Formula	Symmetry	Case	Functional	Remark	Result
gaseous Zn(OH)(hfac)	-	name: (hexafluoroacetylacetonato)(hydroxo)zinc	r2SCAN-D4//ωB97X-D3(BJ)	not checked against measurements	first vertical ionization energy 9.70 eV; adiabatic ionization potential 9.66 eV; vertical electron affinity (VEA) 1.53 eV; adiabatic electron affinity EA_ad 2.13 eV; vertical detachment energy of the anion 2.45 eV
gas-phase dissociative ionization e⁻ + MgEt(NH2) → MgEt⁺ + NH2 + 2 e⁻	-	-	ωB97M-V//ωB97X-D3(BJ)	not checked against measurements	thermodynamic energy threshold E$_{thr}$ at 0 K 10.00 eV
H-terminated Si(100)-(2×1), one H per surface dimer atom	-	reaction MoOF4 → MoOF3* + F* (opening one of the surface's Si-Si bonds), surface cell area 1.18 nm²	optB88-vdW//r2SCAN+rVV10	not checked against measurements	E(adsorbed products) − E(separated reactants) -0.53 eV
a-InGaZnO$_4$ obtained at a quenching rate of 270 K ps⁻¹	-	Zn atom (bonded to 4 O; 2.86 Å from the defect) at an O vacancy (charge +2; the missing O was bonded to 1 In, 1 Ga and 2 Zn; nearest metals Ga at 2.2 Å, In at 2.4 Å, Zn at 2.7 Å, Zn at 2.9 Å and Ga at 3.3 Å)	LAK on r2SCAN geometries	such values missed their lab check; a learned potential made the glass	C_Q (e²qQ/h) of ⁶⁷Zn 24.1 MHz
electron-induced loss of a singly charged oxygen cation from gas-phase NbO$_2$F leaving neutral NbOF and 2 free electrons	-	-	PBE0-D3(BJ)//ωB97X-D3(BJ)	not checked against measurements	thermodynamic energy threshold E$_{thr}$ at 0 K 20.41 eV
α-quartz silicon dioxide	P3$_2$21	$\mathrm{Al_{Si}}$–$\mathrm{H_{i}}$ pair, charge 0, C1 symmetry, atom: the defect's H, with 1 O as neighbours	DFT-r2SCAN	-	d(H···O) to the closest acceptor that O–H points towards 2.19 Å; R(O···O) to the nearest acceptor faced by the O–H group 3.17 Å; donor–hydrogen–acceptor angle for O–H and the nearest acceptor it faces (O) 177 degrees
the reaction cyclo[C(CHC)CHCCHCHCH]* → cyclo[C(CHC)CCCHCHCH]* + H* on Ru(10-11)	-	-	RPBE//rev-vdW-DF2	not checked against measurements	reaction energy with each species adsorbed separately -0.17 eV
bare (001)-oriented monoclinic HfO$_2$ surface	-	ordered monolayer of the thiol C18H38S (R-SH → RS* + H*, R = octadecyl, H* on a surface anion)	r2SCAN+rVV10 on rev-vdW-DF2 geometries	this kind of calculation missed its lab check; at one density or more, includes a rearrangement of the surface	packing density with the lower energy per molecule (2.53 vs. 3.79) 3.79 molecules/nm²
amorphous oxide with a metal composition of In:Ga:Zn = 1:4:1	-	O atom (bonded to 4 Ga; 2.78 Å from the defect) at an O vacancy (charge 0; the missing O was bonded to 3 Ga; nearest metals Ga at 1.6 Å, Ga at 1.7 Å, Ga at 2.4 Å, Ga at 2.8 Å and Ga at 3.2 Å)	DFT-r2SCAN	not checked against measurements; a learned potential made the glass; with the core hole its sign may differ	initial-state ΔBE(O 1s) vs. the O mean in the defect-free film 0.58 eV; defect-induced initial-state shift in the O 1s binding energy of the same atom 0.17 eV
rutile stannic oxide	-	$\mathrm{Sb_{Sn}}$	DFT-r2SCAN	-	Bader charge of the Sb atom in charge state +1 3.10 e
a-C:H with 36 at.% H (modeled as C$_{96}$H$_{54}$)	-	one Ne atom, lowest-energy interstitial site of one cell, centre 2.69 Å from the nearest pristine host atom, shortest contact with the host Ne···H 2.70 Å, static configuration	r2SCAN+rVV10	the glass is a bond-switching model	rigid-host harmonic ω$_{max}$ of the guest 50 cm^-1; 2nd highest guest harmonic frequency in the frozen-host approximation 30 cm^-1
gas-phase dissociation nPr⁺ (rearranged) → C2H5 + CH2⁺	-	parent molecule: propyl radical	ωB97M-V//ωB97X-D3(BJ)	not checked against measurements	0 K dissociation energy 7.38 eV
aluminium nitride	-	$\mathrm{H_{i}}$, most stable configuration of each charge state	DFT-r2SCAN	not checked against measurements	lowest of the three principal elastic dipole components, charge +1, Fermi level pinned to the VBM (positive = lattice dilation) 3.5 eV; elastic dipole tensor, middle principal component, q = +1, E$_F$ at VBM, positive if the defect expands the lattice 3.5 eV; largest principal value of the elastic dipole tensor in charge state +1 with the Fermi level at the VBM (positive for lattice expansion) 13.5 eV
gaseous LaH(OMe)2	-	name: hydridodimethoxolanthanum	binary-encounter-Bethe (BEB) theory on Hartree-Fock orbitals with an ωB97M-V threshold	not checked against measurements; Hartree-Fock's electronic state may differ from DFT's	maximum total ionisation cross section by electron impact 14.7 Å²; electron kinetic energy at the ionisation cross-section peak (E$_{peak}$) 76 eV
amorphous oxide with a metal composition of In:Ga:Zn = 5:1:3	-	Ga atom (with a share of the trapped electrons; neighbours O at 1.86, 1.91 and 1.94 Å; nearest metal Zn at 2.38 Å; 1.71 Å from the defect) at an O vacancy (charge 0; the missing O was bonded to 2 In, 1 Ga and 1 Zn; nearest metals Ga at 1.7 Å, Zn at 1.7 Å, In at 2.5 Å, In at 3.0 Å and Ga at 3.5 Å)	LAK ΔSCF on r2SCAN geometries	not checked against measurements; a learned potential made the glass	core-electron binding energy shift ΔCEBE of Ga 2p from the Ga mean in the defect-free film -0.78 eV
m-ZrO$_2$($\bar{1}$11) surface hydroxylated with 4.5 bridge-bonded OH per nm²	-	reaction O-H* + HfCl4 → O-HfCl3* + HCl (first ligand exchange), 1.33 nm² supercell	transition-state theory on HSE06-D3(BJ)//r2SCAN+rVV10	r2SCAN+rVV10 missed its lab check on barriers; a more strongly bound state lies off this path; the products lie above the transition state	log10(k/s⁻¹) from the adsorbed state at 100 °C -0.2; log10(k/s⁻¹) from the adsorbed state at 200 °C 2.4; log10(k/s⁻¹) from the adsorbed state at 300 °C 4.1; log10(k/s⁻¹) from the adsorbed state at 400 °C 5.3
MoOCl$_4$_ads → MoCl$_4$_ads + O_ads on silicon-terminated Mo$_3$Si(110)	-	-	optB88-vdW//rev-vdW-DF2	this method puts whole depositions too far uphill	reaction energy with each species adsorbed separately -0.12 eV
Hf$_{0.5}$Zr$_{0.5}$O$_2$:Ti (Pca2₁, Ti on 6.25% of cation sites)	-	(001) film, biaxial strain ε = +3%, one Hf$_{15}$Zr$_{15}$Ti$_2$O$_{64}$ quasirandom cell, lowest-lying unconstrained +P to −P path found, 32 f.u.	DFT (LDA)	not checked against measurements; the path passes a structure below both polar states; its saddle is one of uniform reversal	transition-state energy for polarization switching, relative to the initial polar state 6.4 meV per formula unit
gaseous MgCl(OMe)	-	-	PBE0-D3(BJ)	-	Mg-Cl bond distance, center to ligand 2.176 Å; Mg-O bond distance, center to ligand 1.749 Å; IAO atomic charge at the Mg center 1.68 e; QTAIM charge on the central Mg 1.73 e
B in place of Al paired with O in place of N at the 180° domain wall on (11-20) in wurtzite AlN	-	the armchair inversion boundary, charge +1, defect at (0.333, 0.667, 0) and (-0.333, 0.333, 0) of the non-polar parent's cell, one defect per 107 Å² of wall	r2SCAN+rVV10	-	shortest bond distance around O in the more stable domain 1.83 Å; Bader charge on O in the energetically favored domain -1.75 e
reaction of adsorbed AlH₃ with adsorbed RhCl₃ to form adsorbed AlH₃Cl and RhCl₂ on Rh(111)	-	-	r2SCAN+rVV10//rev-vdW-DF2	the same calculation in rev-vdW-DF2 missed its lab check; the barrier may be far too high, as the path may not begin at the reactant's lowest pose; the slab's lower magnetic state isn't used	activation energy relative to the separately adsorbed reactants 0.45 eV
the gas-phase dissociative electron attachment e⁻ + HfCp → Hf + Cp⁻	-	-	r2SCAN-D4//ωB97X-D3(BJ)	not checked against measurements; an atom's spin-orbit lowering may be too small	thermodynamic energy threshold E$_{thr}$ at 0 K 2.57 eV
amorphous indium zinc oxide with an atomic In:Zn ratio of 1:3	-	O atom (neighbours Zn at 1.98 Å (which has 3 O), Zn at 2.06 Å (4 O), In at 2.16 Å (5 O), Zn at 2.21 Å (4 O); 1.69 Å from the defect) at an O vacancy (charge +1; the missing O was bonded to 1 In and 3 Zn; nearest metals Zn at 1.6 Å, In at 2.1 Å, Zn at 2.1 Å, Zn at 2.5 Å and Zn at 3.1 Å)	LAK on r2SCAN geometries	not checked against measurements; a learned potential made the glass; it may ionize in a larger cell; this form is never the stable one in HSE06	isotropic hyperfine interaction constant of the ¹⁷O nucleus -69.1 MHz; principal ¹⁷O hyperfine coupling constant of smallest magnitude -60.0 MHz; ¹⁷O hyperfine tensor eigenvalue of second-largest magnitude -60.1 MHz; principal ¹⁷O hyperfine coupling constant of largest magnitude -87.1 MHz
β-trisilicon tetranitride	-	$\mathrm{C_{N}}$–$\mathrm{H_{i}}$ pair, charge -1, spin 1/2, on the N site with 3 Si at a mean 1.74 Å, about Cs symmetry, nucleus: Si with 4 N at 1.73 to 1.84 Å, with the most spin, mean of 2 alike	DD-PBE0 on HSE06 geometries	this charge is never the stable one; the isotropic part lacks core polarization	isotropic ²⁹Si hyperfine parameter A$_{iso}$ -50.5 MHz; axial spin-dipolar term b of the ²⁹Si A-tensor (A∥ = a$_{iso}$ + 2b) -20.6 MHz